DFT results

Q: What does r2SCAN+rVV10//rev-vdW-DF2 give for Al(CH3)I2 adspecies on the Al termination of Al3Ti(110) (remark: the same calculation in rev-vdW-DF2 missed its lab check; some starts fell apart, so it may be short-lived)?
A: The adsorption energy (negative values indicate binding) is -2.09 eV and the formation energy relative to Al(s), CH4(g), HI(g) and H2(g) is -3.42 eV.

Task: estimate the r2SCAN-D4//ωB97X-D3(BJ) result for the gas-phase DEA reaction SnH2F + e⁻ → SnHF⁻ + H (remark: not checked against measurements).
Answer: thermochemical threshold E_th(0 K) 0.37 eV